First-principles data

[HSEsol] La3Zn3SiGe2 (R32): density of states within about 0.4 eV of the Fermi level = 0.505 states/eV per atom, highest zone-centre vibration of the computed cell = 329.7 cm⁻¹, energy of mixing from LaZnSi and LaZnGe in the P-6m2 structure = -0.518 meV/atom
[GGA-PBEsol] ordered In0.25Al0.75As (P3m1): volume = 24.1 Å³/atom
[AM05] Cr3 Mo1 Nb2 (R-3m), biaxially strained by -1% in the (0001) plane: density of states within about 0.2 eV of the Fermi level = 1.167 states/eV per atom
[DFT-LDA] Ag1 Rb1 S4 Sb2 (C2), lattice parameters set to RbKSb2S4 values (remark: doubtful: a control may not isolate what it is meant to, or may not be quite as described): computed smallest direct gap = 1.494 eV
[SevenNet-0 (machine-learned potential)] In3Al2P4Sb (Imm2): volume = 25.8 Å³/atom
[PET-MAD-S 1.6 (machine-learned potential)] As2 In4 N1 P1 (P3m1): shear modulus (Hill average) = 28.28 GPa, Young's modulus (Hill average) = 74.64 GPa, elastic constant C11 = 104.8 GPa, elastic constant C12 = 51.51 GPa, elastic constant C13 = 43.89 GPa, elastic constant C33 = 134.8 GPa
[revTPSS] Ta2 Ti1 W1 (P4/mmm), lattice parameters set to TiTa2Cr values: density of states within about 0.2 eV of the Fermi level = 1.287 states/eV per atom, mean Fermi velocity = 4.292 10⁵ m/s
[GGA-PBEsol] Sc2TiO (P63/mmc): density = 4.123 g/cm³, mean distance to the nearest neighbour = 2.416 Å, lattice constant a = 3.092 Å, lattice constant c = 14.96 Å, mean distance from the Ti site to its 12 nearest neighbours = 3.051 Å